Simulation summary

## KBa4Nb3S12 (P63)
r2SCAN meta-GGA results
density: 3.19 g/cm³
energy above competing phases: 41 meV/atom
cohesive energy: 4.89 eV/atom

## cubic NaNbN2 (Fd-3m)
r2SCAN+rVV10 results
density: 5.25 g/cm³
cohesive energy: 5.36 eV/atom

## hexagonal YCuSi (P6_3/mmc)
r2SCAN meta-GGA results
density: 5.37 g/cm³
energy above competing phases: -82 meV/atom
cohesive energy: 4.96 eV/atom
states at Fermi level: 0.41 per eV per atom

## monoclinic dipotassium dimolybdate (P2_1/c)
r2SCAN+rVV10 results
density: 4.05 g/cm³
energy above competing phases: 10 meV/atom
cohesive energy: 5.34 eV/atom